r2SCAN predicts that B substituting for Si at the (110) twin boundary in MnP-type NiSi (substituting for Si 1.0 Å from the boundary plane, one solute atom per 0.68 nm²) (remark: not checked against measurements) has an E_seg relative to a substitutional site in bulk NiSi (negative if bound) of -0.39 eV.